Crystal  Space group  Case  Functional  Remark  Result  experiment
trigonal magnesium antimonide  -  +1% biaxial strain in the (11-20) plane, other dimensions held  GGA-PBEsol  doubtful: the gap is so narrow that the bands may be crossed or inverted  calculated E_g 0.07 eV  unstrained Mg3Sb2 (P-3m1): band gap = 0.82 eV (0 K)
HfZrVN₃ (hafnium zirconium vanadium nitride)  P3m1, no. 156  -  PET-MAD-S 1.6 (machine-learned potential)  -  V/N 10.8 Å³/atom  -